Simulation summary

Ir (Fm-3m), solute element In at the (111)-oriented free surface, unreconstructed stepped (332) surface, 12.5 Å wide terraces, close-packed B steps with triangular microfacets, one step-edge Ir replaced by In every 8.1 Å along the edge by GGA-PBEsol → height h above the ideal (unrelaxed) step edge 0.25 Å, in-plane offset Δx from the unrelaxed step edge in the step-down direction 0.05 Å, minimum In-Ir distance 2.80 Å
amorphous In-Ga-Zn oxide (In:Ga:Zn = 1:3:6), O atom (bonded to 2 In and 2 Zn; 3.20 Å from the defect) at an O vacancy (charge +2; the missing O was bonded to 1 Ga and 3 Zn; nearest metals Zn at 1.7 Å, Ga at 2.3 Å, Ga at 2.6 Å, Zn at 2.8 Å and Zn at 2.8 Å) by r²SCAN (remark: such values missed their lab check; a learned potential made the glass; includes a lasting rearrangement of the glass) → ¹⁷O NMR quadrupolar coupling parameter C_Q 1.87 MHz, quadrupole asymmetry parameter η 0.77
a-Ga-Zn-O (cation ratio Ga:Zn = 5:1), Ga atom (neighbours O at 1.85, 1.86, 1.89, 1.94 and 2.25 Å; nearest metal Ga at 2.91 Å), sample 5, generated by quenching, no defect introduced by r²SCAN ΔSCF (remark: not checked against measurements; a learned potential made the glass) → Ga 2p XPS binding energy shift vs. the mean over Ga atoms in the defect-free film 0.13 eV
wurtzite InN, O in an interstitial position, charge state +1, 1 unpaired electron, free-carrier scattering neglected, defect concentration 1×10²⁰ cm⁻³, directionally averaged by PBEsol (partly with r²SCAN force constants) + T-matrix and Boltzmann transport (remark: the same calculation in r2SCAN missed its lab check on dopants that give free carriers; the defect's scattering is probably a little low; leaves out scattering by the defect's spin or reorientation; from a small supercell, whose images affect the defect strongly; the host's gap nearly or wholly closes in this functional; rough, as an atom is too loosely held to be harmonic) → lattice thermal conductivity at 300 K with defect scattering from force-constant changes only (defect mass neglected) 51.3 W m⁻¹ K⁻¹
Au (Fm-3m), N trapped at a vacancy, N next to 3 Au by r²SCAN → Bader charge on N -0.65 e, nitrogen atomic volume V from Bader partitioning 11.6 Å³
ZrSiO4 (I41/amd), F on O's site next to a vacancy of Zr, charge 0, spin 1/2, about C1 symmetry, nucleus: O with 1 Si at 1.61 Å and 2 Zr at 2.14 to 2.28 Å, 2.71 Å from the atom with the most spin by PBEsol on HSE06 geometries (remark: this charge is never the stable one; the sign means little, as η is near 1) → electric quadrupole interaction constant eQV_zz/h of O-17 -2.04 MHz
amorphous phase of In-Ga-Zn-O with 10:1:1 cation stoichiometry, O atom (of a hydroxyl; neighbours Zn at 1.99 Å (which has 5 O), In at 2.25 Å (6 O), In at 2.33 Å (5 O); H at 0.988 Å; 0.99 Å from the defect) at interstitial H (charge +1; as a hydroxyl; nearest metals Zn at 2.5 Å, In at 2.8 Å, In at 2.9 Å, In at 2.9 Å and In at 3.0 Å), broadening of 1 eV, energy axis shifted so the ZnO peak matches experiment by LAK with a full core hole on r²SCAN geometries (remark: such values missed their lab check; a learned potential made the glass) → O K-edge absorption onset at a cross section of 0.25 Mb 533.39 eV, O K-edge XAS intensity-weighted average energy (IWAE, 528–548 eV) 539.40 eV, energy of the absorption maximum in the single-peaked O K-edge spectrum 538.6 eV
initially clean GaAs(110) after adsorption of 11.8 H atoms per nm², periodic surface cell, 1.35 nm² in area by r²SCAN+rVV10 (remark: a rebuilt layer, which a real surface needn't reach; from a provisional projection) → initial mean ICOHP of intact Ga–As backbonds, surface Ga later bonded to 1 added H -5.45 eV, back-bond strength as mean ICOHP after modification, intact Ga–As bonds of surface Ga bonded to 1 added H -4.81 eV
Mo(CH2CHCHCH2)3* → Mo(CH2CHCHCH2)2(CH2CHCCH2)* + H* on Mo(110) precovered with 1.7 CH2CHCHCH2/nm², slab area 1.75 × 10⁻¹⁴ cm² per cell by harmonic transition-state theory on rev-vdW-DF2 (remark: this method missed its lab check on clean surfaces' barriers; any barrier to entering the layer is left out; may be too fast, as any rise to the separated fragments isn't counted) → log10(s_r) at 300 °C, with s_r the reactive sticking coefficient without blocking by the layer 0.0
C (Fd-3m), Pd on C's site, in its lowest form at each charge by r²SCAN → relaxation volume of the defect with charge +1, electron chemical potential at the VBM 12.4 Å³, relaxation volume in charge state +1 with the Fermi level at the conduction band minimum 13.3 Å³, ∂E^f/∂ε_biax, (001) plane, tensile ε > 0, q = +1, E_F = VBM -625 meV/%, lowest slope of formation energy vs. tensile strain among defect orientations, uniaxial stress along [110], charge +1, Fermi level at the valence band maximum -354 meV/%, upper limit over orientations of the formation energy vs. tensile strain slope, uniaxial stress along [110], charge +1, Fermi energy at the valence band edge -262 meV/%
2H-MoTe2 (P63/mmc) with S on 2.08% of the Te sites (5.4×10²⁰ cm⁻³), bulk layered crystal, periodic array of neutral dopants, at the undoped r2SCAN+rVV10 lattice, no spin-orbit coupling by r²SCAN on r²SCAN+rVV10 geometries (remark: the same calculation in HSE06 missed its lab check) → calculated bandgap shift upon doping, measured between the host-like band edges -0.009 eV
zircon-type HfSiO4, Ge replacing Hf, charge +1, spin 1/2, about C1 symmetry, nucleus: O with 1 Si at 1.67 Å and 1 Hf at 2.16 Å, with the most spin by r²SCAN on HSE06 geometries → electric quadrupole interaction constant eQV_zz/h of O-17 -9.97 MHz, ∫(ρ↑ − ρ↓) dV over the atom's Voronoi cell 0.614 electrons
C-type Y2O3, pair made of Al replacing Y and Zr replacing Y, most stable configuration of each charge state by HSE (remark: not checked against measurements) → relaxation volume of the defect with charge +2, electron chemical potential at the VBM -17.9 Å³, relaxation volume in charge state +2 with the Fermi level at the conduction band minimum -8.6 Å³
bare ZrO2(-111) in the monoclinic phase, reaction Zr(NMe2)4 → Zr(NMe2)3* + NMe2* (dissociative adsorption), simulation box cross-sectional area: 1.33 nm2 by RPBE//r²SCAN+rVV10 (remark: r2SCAN+rVV10 missed its lab check on barriers; a higher saddle may lie on the way; a lower path may exist; other bonds change too; the saddle covers only a later part of the step; the saddle covers only part of the step) → energy barrier in the reverse direction 0.45 eV
SiH2I2* → SiH2I* + I* on the Si-terminated tetragonal WSi2(112) surface with 9.6 CO/nm² preadsorbed, slab area 1.24 × 10⁻¹⁴ cm² per cell by optB88-vdW//rev-vdW-DF2 (remark: the same calculation in rev-vdW-DF2 missed its lab check on clean surfaces' barriers; the surface itself rearranges; the layer rearranges into a lower form than its reference; an adsorbed state may be short-lived; the layer has a lower arrangement that the search missed; the barrier may be too high, as the path starts above the reactants' lowest state; counts from the reactant's rearranged layer; the top may be too high, as its layer is in a higher form than the reactant's; the search may have missed a lower arrangement of the layer; may include a further rebuilding of the surface; the layer is metastable; only an estimate, as no saddle converged) → forward activation barrier from the adsorbed reactant 1.87 eV, E_TS − E(separately adsorbed products) 3.36 eV
low quartz (SiO2), pair made of C replacing O and Li in an interstitial position, total magnetic moment 1 μB for q = +2 and 2 μB for q = +1, metastable configuration at q = +2 by HSE (remark: one charge is never the lowest (negative U); it has rearranged away from the named sites; the pair isn't bound at some charges; one vibration describes it poorly; such values missed their lab check) → dimensionless Huang–Rhys coupling constant S for the defect relaxing in charge state +2 from its charge +1 geometry 48, effective phonon energy at charge +2, +2/+1 configuration coordinate 27 meV, dimensionless Huang–Rhys coupling constant S for the defect relaxing in charge state +1 from its charge +2 geometry 28, effective phonon energy at charge +1, +2/+1 configuration coordinate 30 meV, emission linewidth at 0 K for electron capture by the +2 charge state 0.53 eV
octafluorocyclobutane adsorbed on bare TiN(111), ending in Ti, non-dissociative adsorption, θ = 1.08 nm⁻² by vdW-DF2 (remark: the same calculation in r2SCAN+rVV10 missed its lab check; at best metastable, as a reacted form is lower in r2SCAN+rVV10) → adsorption energy, defined as E(adsorbate/surface) − E(surface) − E(free adsorbate) -0.28 eV
surface step AlH(CH3)2I* + Cu* → Al(CH3)2I* + CuH* on the Al/Cu-terminated (001) surface of η2-CuAl, indexed with axes b < c < a by optB88-vdW//rev-vdW-DF2 (remark: this method puts whole depositions too far uphill) → reaction energy for separately adsorbed reactants and products -0.44 eV
polar orthorhombic (Pca21) HfO2 with Sc on 12.5% of the cation sites and compensating vacancies on 3.12% of the O sites, (001) film at 0% biaxial strain, one quasi-random Hf28Sc4O62 cell by r²SCAN+rVV10 → cell volume divided by the number of cation sites 33.08 Å³, mean anion polar displacement (fluorite reference) 0.243 Å, mean of the two in-plane normal stresses (positive in tension) 0.0 GPa
reaction intermediate of RuCl2(CO)3 + Al(CH3)3 → Ru(CH3)Cl(CO)3 + Al(CH3)2Cl (ligand exchange, gas phase), singlet, with both the reactant and the product bonds by PBE0-D3(BJ)//ωB97X-D3(BJ) (remark: not checked against measurements) → enthalpy at 298 K with respect to the infinitely separated reactants -161.1 kJ/mol
wurtzite GaN, pair made of In replacing Ga and Mg replacing Ga, charge -1, atom: In with 4 N at 2.08 to 2.13 Å, part of the defect by r²SCAN → ground-state Bader charge of In 1.53 e
HF-assisted peracetic acid oxidation of the Si–H bond in Si(SiH3)F2-H in water (Si cluster model), 3 extra explicit H2O, preassociated etchant at 1 mol/L, multistep oxidation by ωB97M-V/SMD//B3LYP-D4 (remark: this method missed its lab check) → G_rel of the reactant complex (RC) at 25 °C, with the infinitely separated reactants set to zero 19.3 kJ/mol, G(adduct intermediate) − G(separated reactants) at 25 °C 36.7 kJ/mol, G_rel of TS2 (H–O formation + Si–H scission + O–O scission + H transfer, 25 °C, zero at isolated reactants) 77.7 kJ/mol, relative free energy of the product complex (PC) at 25 °C, with the sum of the isolated reactants set to zero -444.0 kJ/mol
β-ZrF4(100) plus one ZrF4 formula unit, ligand transfer F* + Si(CH3)3(NMe2) → NMe2* + SiF(CH3)3, which hands NMe2 to the added Zr atom (originally bonded to 6 F), periodic surface cell, 1.54 nm² in area by r²SCAN+rVV10 → Bader charge of the reacting Zr at the TS 2.77 e, Bader charge of the reacting F at the TS -0.84 e, Bader charge of the reacting Si at the TS 2.96 e, Bader charge of the reacting N at the TS -1.24 e
gas-phase reaction NiCl2 + HN(CH3)2 → Ni(N(CH3)2)Cl + HCl by ωB97M-V//ωB97X-D3(BJ) (remark: this method missed its lab check on transition metals' reaction enthalpies) → molar reaction enthalpy Δ_rH at T = 298 K 60.0 kJ/mol, molar Gibbs energy change on reaction at 100 °C and a pressure of 1 bar 61.1 kJ/mol, molar Gibbs energy change on reaction at 200 °C and a pressure of 1 bar 61.3 kJ/mol, molar Gibbs energy change on reaction at 300 °C and a pressure of 1 bar 61.3 kJ/mol, molar Gibbs energy change on reaction at 400 °C and a pressure of 1 bar 61.2 kJ/mol